Calculated properties

Calculations on a vacancy on the Sn sublattice neighboring Sn-site Sb in rutile tin dioxide (P42/mnm) (charge -2, spin 1/2, about C1 symmetry, nucleus: Sb with 6 O at 1.88 to 2.07 Å, part of the defect, 5.11 Å from the atom with the most spin) with DFT-HSE06 (remark: not fully relaxed; the isotropic part lacks core polarization) yield a ¹²¹Sb HFC tensor principal value closest to zero of -0.51 MHz, an A(¹²¹Sb) principal value (second largest in magnitude) of -0.93 MHz and an antimony-121 hyperfine interaction principal value of greatest magnitude of -1.00 MHz.